{"formula": "Pca2₁ Hf₀.₅Zr₀.₅O₂ with an uncompensated oxygen-vacancy concentration of 1.56% of the O sublattice", "case": "(111) film, equibiaxial strain -2%, one SQS realization, cell contents Hf₁₆Zr₁₆O₆₃", "xc": "r2SCAN+rVV10", "mean polar displacement of the anions from their fluorite sites [Å]": 0.309}
{"formula": "polar Pca2₁ phase of HfO₂ with 6.25 cat.% Ti", "case": "(001) film, equibiaxial strain +2%, one SQS realization, cell contents Hf₃₀Ti₂O₆₄", "xc": "r2SCAN+rVV10", "mean polar displacement of the anions from their fluorite sites [Å]": 0.247}
{"formula": "scandium-doped Hf₀.₅Zr₀.₅O₂ in the polar Pca2_1 phase, Sc on 12.5% of cation sites with compensating V_O on 3.12% of O sites", "case": "(001) film, equibiaxial strain 0%, one SQS realization, cell contents Hf₁₄Zr₁₄Sc₄O₆₂", "xc": "r2SCAN+rVV10", "mean polar displacement of the anions from their fluorite sites [Å]": 0.222}
{"formula": "ferroelectric orthorhombic HfO₂ (space group Pca21) with 1.56% of the anion sites occupied by N and 1.56% by F", "case": "supercell of Hf₃₂O₆₂NF, σij = 0 for all components", "xc": "r2SCAN+rVV10", "mean polar displacement of the anions from their fluorite sites [Å]": 0.283}